DFT results

Calculations on manganese at a substitutional site in C (space group Fd3̄m) (charge 0, spin 1/2, about D2d symmetry, nucleus: C with 4 C at 1.54 to 1.55 Å, 2.96 Å from the atom with the most spin, mean of 4 alike) with DD-PBE0 on HSE06 geometries yield an isotropic ¹³C hyperfine coupling constant of -0.87 MHz, a ¹³C anisotropic hyperfine parameter b (A∥ = a + 2b) of 0.88 MHz and a net spin within the atom's Voronoi cell of -0.001 electrons.
With hybrid DFT (HSE06), we obtain for B on C's site next to Mg on Si's site in 4H-SiC (space group P63mc) (4H polytype, charge 0, spin 1/2, on the hexagonal site of Si and the quasi-cubic site of C, about C1 symmetry, nucleus: C with 3 Si at 1.86 Å and 1 Mg at 2.15 Å, with the most spin) (remark: this charge is never the stable one) an isotropic ¹³C hyperfine coupling constant of 42.1 MHz, a ¹³C anisotropic hyperfine parameter b (A∥ = a + 2b) of 45.9 MHz, a net spin within the atom's Voronoi cell of 0.480 electrons, a PAW-sphere s spin population of the atom of 0.015 electrons and an atomic p spin population ρ_p (PAW sphere) of 0.259 electrons.
With hybrid DFT (HSE06), we obtain for Hf_Zr–C_O in m-ZrO₂ (charge -1, spin 1/2, on the O site with 4 Zr at a mean 2.21 Å, about C1 symmetry, nucleus: C with 3 Zr at 2.17 to 2.27 Å and 1 Hf at 2.23 Å, part of the defect and with the most spin) (remark: this charge is never the stable one) an isotropic ¹³C hyperfine coupling constant of 22.8 MHz, a ¹³C anisotropic hyperfine parameter b (A∥ = a + 2b) of 58.3 MHz, a net spin within the atom's Voronoi cell of 0.695 electrons, a PAW-sphere s spin population of the atom of 0.015 electrons and an atomic p spin population ρ_p (PAW sphere) of 0.339 electrons.